Simulation summary

formula	theory	remark	result
Fm-3m ThO2 (111)/P-3m1 La2O3 (0001) stack	r²SCAN+rVV10	-	W_sep 2.10 J m⁻²; minimum distance across the interface d_min 2.39 angstrom; interface dipole (ID) 0.771 eV
P4_2/mnm TiO2 (100)/P2/c GdTaO4 (010) stack	r²SCAN+rVV10	-	W_sep 1.39 J m⁻²; minimum distance across the interface d_min 1.97 angstrom; interface dipole (ID) 0.270 eV
Fm-3m TiN (100)/P2_1/c Co2Al9 (001) stack	r²SCAN+rVV10	-	W_sep 2.33 J m⁻²; minimum distance across the interface d_min 1.87 angstrom; Φ(TiN) − Φ(Co2Al9) -1.52 eV
R-3c Ga2O3 (01-12)/4H SiC (11-20) stack	r²SCAN+rVV10	-	W_sep 3.80 J m⁻²; minimum distance across the interface d_min 1.67 angstrom; interface dipole (ID) -0.742 eV
Fm-3m SrCl2(111) on I41/a SrAu2O4(110)	r²SCAN+rVV10	-	W_sep 1.09 J m⁻²; minimum distance across the interface d_min 2.31 angstrom; interface dipole (ID) 0.365 eV
Fm-3m NaF (100)/R-3c TeO3 (01-12) stack	r²SCAN+rVV10	-	W_sep 0.271 J m⁻²; minimum distance across the interface d_min 2.46 angstrom; interface dipole (ID) -1.04 eV
Fm-3m SrS (100)/I-4 ZnGa2Te4 (100) stack	r²SCAN+rVV10	-	W_sep 0.276 J m⁻²; minimum distance across the interface d_min 3.45 angstrom; interface dipole (ID) -0.408 eV
Im-3m W (110)/Pnma PdGe (101) stack, lattice match 2	r²SCAN+rVV10	-	W_sep 3.76 J m⁻²; minimum distance across the interface d_min 2.45 angstrom; Φ(W) − Φ(PdGe) 0.145 eV
F-43m YNiBi(110) on F-43m YPtSb(110)	r²SCAN+rVV10	-	W_sep 2.85 J m⁻²; minimum distance across the interface d_min 2.67 angstrom; interface dipole (ID) -0.240 eV
P4_2/mnm MgF2 (100)/F-43m GaP (110) stack	r²SCAN+rVV10	-	W_sep 0.496 J m⁻²; minimum distance across the interface d_min 1.95 angstrom; interface dipole (ID) -0.535 eV
Fm-3m PbS (110)/P6_3/m Ba4Ta2O9 (10-10) stack	r²SCAN+rVV10	-	W_sep 0.773 J m⁻²; minimum distance across the interface d_min 2.51 angstrom; interface dipole (ID) 2.18 eV
Ta (110)/Ca-terminated CaZrO3 (010) (orthorhombic perovskite type) interface	r²SCAN+rVV10	this method failed a lab check: a work of adhesion's change between two substrates	W_sep 1.66 J m⁻²; work of adhesion (capped at twice the metal surface energy) 1.66 J m⁻²; Young–Dupré contact angle 115 deg
Fm-3m NaI (100)/I4/mmm Ca2ZnN2 (001) stack	r²SCAN+rVV10	-	W_sep 0.316 J m⁻²; minimum distance across the interface d_min 2.43 angstrom; interface dipole (ID) 0.237 eV
Fm-3m LaMg3(100) on P63/mmc BN(0001), fit 2	r²SCAN+rVV10	this method failed a lab check: work of separation	W_sep 0.307 J m⁻²
Fm-3m Ag (111)/Cmcm NbB (001) stack, lattice match 2	r²SCAN+rVV10	-	W_sep 2.29 J m⁻²; minimum distance across the interface d_min 2.32 angstrom; Φ(Ag) − Φ(NbB) 1.02 eV
Fm-3m MgO (100)/P6_3/mmc LaSeF (10-10) stack	r²SCAN+rVV10	-	W_sep 0.533 J m⁻²; minimum distance across the interface d_min 1.97 angstrom; interface dipole (ID) -0.497 eV
P6_3mc AlN (10-10)/C2/c LuNbO4 (110) stack	r²SCAN+rVV10	-	W_sep 2.14 J m⁻²; minimum distance across the interface d_min 1.76 angstrom; interface dipole (ID) 1.65 eV
P42/mnm TiO2(110) on F-43m YPtSb(110)	r²SCAN+rVV10	-	W_sep 1.43 J m⁻²; minimum distance across the interface d_min 2.12 angstrom; interface dipole (ID) 1.30 eV
Fm-3m MgS(100) on Pbcn BiVO4(010)	r²SCAN+rVV10	-	W_sep 1.02 J m⁻²; minimum distance across the interface d_min 2.10 angstrom; interface dipole (ID) -0.0781 eV
P-3m1 HfS2(0001) on P-3m1 ZrS2(0001)	r²SCAN+rVV10	-	W_sep 0.305 J m⁻²; minimum distance across the interface d_min 3.63 angstrom; interface dipole (ID) -0.0109 eV
Fm-3m TaC (100)/Pnnm PtGe2 (101) stack	r²SCAN+rVV10	-	W_sep 1.81 J m⁻²; minimum distance across the interface d_min 2.22 angstrom; Φ(TaC) − Φ(PtGe2) -0.850 eV
Fm-3m CaO (100)/Pcca BiGaO3 (001) stack	r²SCAN+rVV10	-	W_sep 0.584 J m⁻²; minimum distance across the interface d_min 2.29 angstrom; interface dipole (ID) -1.96 eV
P4/nmm NdOCl (001)/P4/nmm Ba2OTe (001) stack	r²SCAN+rVV10	-	W_sep 0.236 J m⁻²; minimum distance across the interface d_min 3.45 angstrom; interface dipole (ID) 0.0380 eV
Fm-3m NaBr (100)/Fm-3m LaP (100) stack	r²SCAN+rVV10	-	W_sep 0.800 J m⁻²; minimum distance across the interface d_min 2.96 angstrom; interface dipole (ID) -0.366 eV